Calculations on Nb(C) in diamond (carbon) (charge 0, spin 1/2, about D2d symmetry, nucleus: C with 4 C at 1.54 to 1.56 Å, 2.95 Å from the atom with the most spin, mean of 8 alike) with hybrid DFT (HSE06) yield a ¹³C isotropic hyperfine parameter a_iso of 2.30 MHz, an axial component b of the carbon-13 hyperfine tensor (A∥ = a + 2b) of 0.69 MHz and an atomic spin population (Voronoi partitioning) of 0.004 electrons.
Calculations on the B(C)–B(Si) complex in beta-silicon carbide (3C polytype, charge +1, spin 1/2, about Cs symmetry, nucleus: C with 4 Si at 1.88 to 1.91 Å, 2.96 Å from the atom with the most spin, mean of 2 alike) with PBEsol on HSE06 geometries (remark: probably depends on the cell's size) yield a ¹³C isotropic hyperfine parameter a_iso of 4.13 MHz, an axial component b of the carbon-13 hyperfine tensor (A∥ = a + 2b) of 3.31 MHz and an atomic spin population (Voronoi partitioning) of 0.030 electrons.